{"formula": "hexagonal Sm₂OSeF₂", "sg": "P6₃/m", "case": "for T = 300 K", "xc": "r2SCAN meta-GGA", "Λ_median of heat-carrying phonons [nm]": 27, "median speed of heat-carrying phonons [km/s]": 2.2, "κ-weighted median phonon relaxation time [ps]": 12}
{"formula": "ZrTi3N4", "sg": "Pm-3m", "xc": "r2SCAN meta-GGA", "average linear TEC at T = 1000 K [×10⁻⁶ K⁻¹]": 10.8, "average linear TEC at T = 1300 K [×10⁻⁶ K⁻¹]": 10.9}
{"formula": "orthorhombic GaKH₂", "sg": "Cmcm", "case": "conduction-band electrons", "xc": "HSE06+SOC", "Seebeck coefficient α for a doping density of 1e+18/cm³ at 300 K [μV/K]": -346, "Seebeck coefficient α for a doping density of 1e+19/cm³ at 300 K [μV/K]": -163, "Seebeck coefficient α for a doping density of 1e+20/cm³ at 300 K [μV/K]": -49}
{"formula": "tetragonal ordered In₀.₅Al₀.₅P", "sg": "I4̄2d", "case": "for T = 600 K", "xc": "r2SCAN meta-GGA", "lattice thermal conductivity (kL) [W m⁻¹ K⁻¹]": 12, "lattice contribution to thermal conductivity in the isotopically pure limit [W m⁻¹ K⁻¹]": 12, "phonon thermal conductivity κph in grains of size 100 nm [W m⁻¹ K⁻¹]": 4.1, "lattice thermal diffusivity αL [mm²/s]": 7.0, "volumetric specific heat at constant volume [MJ/(m³ K)]": 1.74, "heat-capacity-weighted anharmonic linewidth (% of frequency)": 1.3}